Ga₂BaNa₂O₂N₂ (#84) / DFT-r2SCAN / bulk modulus B: 92 GPa
FeMn₃Si₄ (#146), double counting: fixed, bands: r2scan, kelvin: 600 / r2SCAN+DMFT at 600 K with a fixed double counting / relative change in resistivity for a tenfold reduction in the assumed scattering rate: 43 % / electronic contribution to the thermal conductivity of the paramagnetic phase at 600 K (DMFT): 7.2 W m-1 K-1
LaNa₃N (#129) / DFT-r2SCAN / average volume per atom: 29.7 Å3/atom
kotulskite (PdTe) (P63/mmc) / isotropic Eliashberg theory in r2SCAN / superconducting critical temperature T_c (isotropic Migdal–Eliashberg, r2SCAN): 4.0 K; vs experimental value: superconducting temperature 3.85 K (NiAs type, depends on preparation and exact stoichiometry)
HfCuTlS₃ (#62) / DFT-HSE06 / calculated minimum direct band gap: 1.75 eV
Bi₉Te (#51) / r2SCAN+rVV10 / bandwidth of hyperbolic dispersion: 0.00 eV / CIE 1976 a,b chroma: 1 / L* value: 94 / CIE a*: 0.00 / CIELAB yellow-blue coordinate b*: -1 / smallest principal plasma frequency ħω_p: 3.28 eV
BiSn₂Rh₃ (#183) / DFT-r2SCAN / formation energy: -0.34 eV/atom
B1 AlN / r2SCANh / calculated E_gap: 6.34 eV; vs experimental value: AlN (2H, P63mc): band gap 6.05 eV (direct)